DFT results

wurtzite GeC [P63mc] | GFN1-xTB (tight binding) | computed band gap: 2.98 eV
zirconium trisulfide [Cmcm, orthorhombic], under uniaxial strain of +1.5% in the [001] direction | rev-vdW-DF2 | electron effective mass m*: 0.81 m₀